When C₁₄H₁₂ClN₅ [P1̄, triclinic] is calculated with r2SCAN+rVV10, the E above hull is 264 meV atom⁻¹, the E_coh per atom is 5.03 eV/atom and the mass density is 1.48 g/cm^3. We ran r2SCAN on Tb [R-3m] and found that its Bader volume averaged over Tb sites is 32.5 Å^3. When Ca₃Au₂Sn₂ [C2/m, monoclinic] is calculated with r2SCAN, the Drude plasma energy ħΩ_p is 3.36 eV, the rms electron group velocity at EF is 6.24 ×10⁵ m/s, the λ × ρ0 is 28.1 ×10⁻¹⁶ Ω m², the minimum plasma energy ħω_p is 2.18 eV, the ωp,max is 4.69 eV and the resistivity–mean free path product along the best axis is 14.2 ×10⁻¹⁶ Ω m². When Hf3Mn2In3 [P-62m] is calculated with r2SCAN, the d ln M/d ln V is 1.20 and the bulk modulus (K) is 92.9 GPa.